Formula; Space group; Functional; Result
B3O4F; Pc; r2SCAN+rVV10; average volume per atom 12 A^3/atom
Mn2TeO6; P-31c; PBE; total magnetic moment per atom 0.0 Bohr magnetons per atom